DFT results

amorphous In38Sn24Al21Zr17 oxide
functional: r²SCAN+rVV10
remark: a learned potential made the glass
ρ: 5.893 g/cm3
modulus of elasticity in tension: 127 GPa
cation coordination number (mean): 5.67
average bond length: 2.069 Å
energy of formation ΔE_f: -2.39 eV/atom